[GFN1-xTB (tight binding)] SiGe4 (R-3m), at 4.5 GPa: volume = 22.6 Å³ per atom